DFT results

GGA-PBEsol run on Al2Mn7O6 (C2/m, #12) finished: density of states within about 0.4 eV of the Fermi level = 0.484 states/eV per atom, spin polarisation near the Fermi level = -18.45 %, largest spin moment on one atom = 3.088 μB
HSE06 hybrid DFT run on In5GaS8 (I-4) finished: density of states within about 0.4 eV of the Fermi level = 0.220 states/eV per atom
GGA-PBEsol run on Ni2CoMn (Pmmm, #47), -1.5% biaxial strain parallel to (001) finished: density of states within about 0.4 eV of the Fermi level = 1.282 states/eV per atom, largest spin moment on one atom = 2.761 μB, energy relative to the unstrained cell = 6.624 meV/atom, mean in-plane stress, positive in tension = -6.687 GPa
vdW-DF2 run on Ta2Ni3PdAu2 (C222) finished: density of states within about 0.4 eV of the Fermi level = 0.751 states/eV per atom
GGA-PBEsol run on Ni2PtFe2Mn (P4mm, #99) (remark: doubtful) finished: density of states within about 0.4 eV of the Fermi level = 0.954 states/eV per atom, largest spin moment on one atom = 3.170 μB
GGA-PBEsol run on Ti2Ta2NiCo6 (P3m1, #156) finished: density of states within about 0.4 eV of the Fermi level = 0.918 states/eV per atom
rev-vdW-DF2 run on ordered NiSe1.5S0.5 (C2/m, #12), ordered, space group C2/m, 33% unlike pairs finished: density of states within about 0.4 eV of the Fermi level = 0.505 states/eV per atom, energy relative to the C2/m order with 42% unlike pairs = 1.435 meV/atom
GGA-PBEsol run on Al3FeMn2 (P4/mmm, #123), (001)-plane biaxial strain: +2%, cell clamped out of plane finished: density of states within about 0.4 eV of the Fermi level = 0.899 states/eV per atom, largest spin moment on one atom = 2.132 μB, magnetocrystalline anisotropy (positive for an easy axis) = 0.083 meV/atom, magnetocrystalline anisotropy per volume (positive for an easy axis) = 1.049 MJ/m³, orbital moment of the most magnetic element = 0.044 μB, mean in-plane stress, positive in tension = 6.858 GPa